Simulation summary

Formula; Space group; Case; Theory; Remark; Result
rhombohedral SrZn2In intermetallic; R3m; (11-20) surface, film thickness 8.8 Å; r2SCAN; doubtful; D(E) averaged from about 0.2 eV below to about 0.2 eV above EF 0.545 states/eV per atom
tetragonal Rh2LaSi2N(100) surface; I4/mmm; film thickness 6.0 Å; r2SCAN+SOC; -; D(E) averaged from about 0.2 eV below to about 0.2 eV above EF 0.554 states/eV per atom
Au3InGaSb; P21/m; (100) surface, 7.7 Å film; LDA; doubtful; D(E) averaged from about 0.2 eV below to about 0.2 eV above EF 0.354 states/eV per atom
tetragonal CaMg5La4 intermetallic; P4/mmm; (101) surface, film thickness 15.4 Å; HSE03; -; D(E) averaged from about 0.2 eV below to about 0.2 eV above EF 0.901 states/eV per atom
monoclinic TiZrSe2Te2; Pm; free-standing 2D crystal, 2L; HISS; -; D(E) averaged from about 0.2 eV below to about 0.2 eV above EF 0.085 states/eV per atom
tetragonal PdNiSn4 intermetallic; P4/mmm; (101) surface, film thickness 7.3 Å; HISS; -; D(E) averaged from about 0.2 eV below to about 0.2 eV above EF 0.359 states/eV per atom
monoclinic NiGeP3(010) surface; Cc; film thickness 10.6 Å; r2SCAN; -; D(E) averaged from about 0.2 eV below to about 0.2 eV above EF 0.221 states/eV per atom
Sr4RhAg2 intermetallic; -; thin film exposing the (110) face, ~13 Å thick, indexed on the ordered crystal's axes, outermost Sr replaced by Ca; HSE06; -; D(E) averaged from about 0.2 eV below to about 0.2 eV above EF 0.554 states/eV per atom
MoSi2-type AlAu2(101) surface; -; film thickness 12.4 Å; vdW-DF; -; D(E) averaged from about 0.2 eV below to about 0.2 eV above EF 0.250 states/eV per atom
HfSi2; -; (0001) film, about 11 Å thick; PBEsol; -; D(E) averaged from about 0.2 eV below to about 0.2 eV above EF 0.389 states/eV per atom
tetragonal MnAl3 intermetallic; P42/mnm; (100) surface, film thickness 9.3 Å; r2SCAN; doubtful; "D(E) averaged from about 0.2 eV below to about 0.2 eV above EF 0.463 states/eV per atom; spin polarization near the Fermi level -0.48 %; maximum atom-resolved spin moment 3.831 μB"
trigonal magnesium lanthanum nickel silicide MgLaNi2Si2(11-20) surface; P-3m1; film thickness 8.2 Å; r2SCAN; -; D(E) averaged from about 0.2 eV below to about 0.2 eV above EF 0.725 states/eV per atom
cubic magnesium rhodium cobalt silicide MgRhCoSi(110) surface; F-43m; film thickness 8.2 Å; vdW-DF3-opt2; -; D(E) averaged from about 0.2 eV below to about 0.2 eV above EF 0.636 states/eV per atom
tetragonal AgCu3 intermetallic; P4/mmm; (110) surface, film thickness 11.4 Å; PBEsol; doubtful; D(E) averaged from about 0.2 eV below to about 0.2 eV above EF 0.371 states/eV per atom
MgPdGa; -; (10-10) film, about 8 Å thick (on the ordered crystal's own axes); r2SCAN; -; D(E) averaged from about 0.2 eV below to about 0.2 eV above EF 0.375 states/eV per atom
tetragonal barium scandium phosphide BaScP(101) surface; P4/nmm; film thickness 7.8 Å; TASK; -; D(E) averaged from about 0.2 eV below to about 0.2 eV above EF 0.951 states/eV per atom